DFT results

* orthorhombic HfTa2NbSi4 [Pmm2]: PBEsol mean atomic volume 16 Å³ per atom
* ZrNb7N8 [Cmmm]: PET-OMAD-S (machine-learned potential) polycrystalline shear modulus in the Voigt-Reuss-Hill approximation 141.7 GPa, E_Hill 366.6 GPa, Poisson's ratio (Hill) 0.294, polycrystalline P-wave velocity 7.634 km/s, transverse acoustic velocity vT in polycrystalline form 4.125 km/s, θD from the mean sound velocity 623.2 K
* Cr3O4 [Fd-3m], at 8 GPa: PBEsol magnetic moment per atom 0.3 μB/atom
* monoclinic CeYCo4Si4 [C2/m]: LDA a 10.36 Å, unit-cell parameter b 3.838 Å, c 7.666 Å, theoretical density 6.770 g/cm3, average nearest-neighbor distance 2.385 Å, lattice angle β of the conventional cell 111.8 degrees
* monoclinic PtNiGeSi [Pm], (001) biaxial strain, ε = -1.5%: PBE distance from Pt to its farthest first-shell neighbor 2.989 Å, out-of-plane strain ε⊥ for the (001) orientation 1.630 %
* monoclinic ordered Hf0.25Ti0.75Si [Pm]: PBEsol ΔEf -0.9 eV per atom
* CuC2N2S2, freestanding sheet: MACE-MPA-0 (machine-learned potential) ΔEf 0.2 eV per atom
* CoAgCuAl [I-4m2]: r2SCAN+rVV10 magnetic moment per atom 0.0 μB/atom
* trigonal CuIn [P3m1]: MACE-MPA-0 (machine-learned potential) mean atomic volume 19 Å³ per atom
* rhombohedral TaNb6N7 [R-3m]: r2SCAN+SOC calculated bandgap 0.0 eV
* HfMo2ReS8 [P3m1]: PBE+D3(BJ) magnetic moment per atom 0.0 μB/atom
* Y2C2IBr, freestanding sheet, uniaxially strained in-plane by -1.5%, normal to a shortest lattice vector: PBE a 3.848 Å, unit-cell parameter b 7.065 Å, average nearest-neighbor distance 2.217 Å, distance between the outermost atomic planes 6.859 Å, minimum first-shell distance around Br 2.898 Å, distance from Br to its farthest first-shell neighbor 3.068 Å
* rhombohedral ScAlBi2 [R-3m]: PW91 N(E) within ~0.2 eV of EF 0.556 states/eV per atom, avg. Fermi velocity vF 5.009 10⁵ m/s
* B2 PtAl [Pm-3m], (001) biaxial strain, ε = +0.75%: MEAM (force field) (remark: without LO-TO splitting) highest Γ-point phonon frequency 351 cm^-1
* orthorhombic MgLaCr5 [Pnma]: PBE highest spin moment of any atom 2.010 μB
* tetragonal SbAlO3 [P4mm]: rev-vdW-DF2 a 3.590 Å, c 4.476 Å, theoretical density 5.663 g/cm3, average nearest-neighbor distance 1.912 Å, minimum first-shell distance around O 1.767 Å, distance from O to its farthest first-shell neighbor 1.886 Å
* ZrTe2 [P-3m1], on the lattice of IrTe2: PBE+D3(BJ) N(E) within ~0.2 eV of EF 0.414 states/eV per atom, avg. Fermi velocity vF 4.492 10⁵ m/s, directionally averaged bare plasma frequency 3.261 eV, Drude ħω_p (ab-plane component) 3.609 eV, Drude plasma energy ħω_p along the c axis 2.420 eV, ⟨ρλ⟩ (orientational average) 25.21 10⁻¹⁶ Ω m²
* CdHgTe2 [P3m1], +1.5% biaxial strain in the (0001) plane: PBEsol (remark: without LO-TO splitting) highest Γ-point phonon frequency 140 cm^-1
* 3R-MoSe2, (0001) biaxial strain, ε = -2%: PBE+D3(BJ) total energy per atom referenced to zero strain 11.45 meV/atom, mean in-plane stress (negative in compression) -4.675 GPa
* α-Zr [P63/mmc]: PBEsol N(E) within ~0.2 eV of EF 1.015 states/eV per atom
* trigonal MgSiAs2 [P3m1]: PET-OMat-S (machine-learned potential) lowest optical-branch frequency at the BZ center (negative for an imaginary mode) 63.75 cm^-1
* tetragonal ordered Mo0.5W0.5N [P4/mmm]: SevenNet-l3i5 (machine-learned potential) ΔEf 0.1 eV per atom
* monoclinic SnMn3O7 [P21/m]: PBE+U a 6.452 Å, unit-cell parameter b 3.689 Å, c 10.63 Å, lattice angle β of the conventional cell 99.00 degrees
* α-NiS [P63/mmc], -1.2% biaxial strain in the (11-20) plane: r2SCAN N(E) within ~0.2 eV of EF 0.579 states/eV per atom